Calculated properties

lanthanum manganese gallium germanide La3MnGa3Ge2 (space group P-62m, hexagonal) by WC (remark: not the ground state; doubtful: it includes the strain energy of another functional's geometry) → enthalpy of formation -0.61 eV per atom
ordered Cd0.5Hg0.5Se (space group Cm, monoclinic) by SG4 → enthalpy of formation -0.35 eV per atom
KLiNb2O6 (space group R3) by r²SCAN → enthalpy of formation -2.79 eV per atom
Sc3GeTe2 (space group C2/c, monoclinic) by PBEsol → enthalpy of formation -1.14 eV per atom